Compound & Symmetry & System & Method & Theoretical band gap [eV] \\
\hline
AlSc$_{2}$GaN$_{4}$ & P2/m & - & revPBE & 1.2 \\
LiAlI4 & - & sheet & AM05 & 1.6 \\
Ga$_{3}$Sc$_{2}$YN$_{6}$ & C2 & using the YSc$_{2}$Al$_{3}$N$_{6}$ cell parameters & DFT-LDA & 1.3 \\
La$_{3}$CaAs$_{3}$S & P$\bar{6}$m2 & - & HSE06 hybrid DFT & 1.0 \\